Computed values

With DFT-r2SCAN, we obtain for Sr<sub>3</sub>MgNb<sub>2</sub>O<sub>9</sub> (P-3m1) an E<sub>f</sub> of -3.22 eV atom⁻¹.
Calculations on α-MnMoO<sub>4</sub> (C2/m) (temperature: 300, grain: 20) with Boltzmann equation in PET-OMat, on a structure that the potential relaxed and DFT didn't yield a MLIP-BTE average phonon linewidth normalized by frequency at 300 K of 7.45 %, an off-diagonal share of the lattice thermal conductivity at 300 K in an MLIP-based BTE calculation of 33.99 %, a relative contribution of four-phonon processes to the scattering of heat-carrying modes at 300 K, from the Boltzmann transport equation with a machine-learned potential of 22.2 % and a κ-weighted median phonon MFP (MLIP, BTE, 300 K) of 9.1 nm.